First-principles data

formula; space group; theory; hyperbolic spectral bandwidth Δ(ħω) [eV]; average imaginary part of the interband relative permittivity (800–2500 nm)
rhombohedral BaSrPdCu; R3m, #160; r²SCAN+rVV10; 0.00; 21
orthorhombic Ca8Rh2Au3; Cmmm, #65; DFT-r2SCAN; 0.00; 36
monoclinic Mg4Ag5Ga2; C2/m, #12; DFT-r2SCAN; 0.00; 49
monoclinic Sc6As3SeS2; C2/m, #12; DFT-r2SCAN; 0.00; 2.1
rhombohedral Au2BiSb; R-3m, #166; r²SCAN+rVV10; 0.00; 39
BaCu; R-3m; r²SCAN+rVV10; 0.00; 26
tetragonal Zr5Rh4Cu; P4/mmm, #123; DFT-r2SCAN; 0.00; 40
trigonal BaCaCu2Ga2; P-3m1, #164; DFT-r2SCAN; 0.00; 25
tetragonal Sr2Pd4AgIn3; P-4m2, #115; DFT-r2SCAN; 0.00; 34
tetragonal Ca2AgGa7; P-4m2, #115; DFT-r2SCAN; 0.19; 28
tetragonal Mg5PdAl; P4/mmm, #123; DFT-r2SCAN; 0.00; 40
Sc6As2PSe3; C2/m; DFT-r2SCAN; 0.00; 5.6
BaPt2CuGa4; R-3m; DFT-r2SCAN; 0.00; 27
tetragonal Mg8Zn; I4/mmm, #139; DFT-r2SCAN; 0.00; 58
orthorhombic ScPtGaAl; Cmc2_1, #36; DFT-r2SCAN; 0.00; 28
tetragonal Zn3Al5; P4/mmm, #123; DFT-r2SCAN; 0.00; 65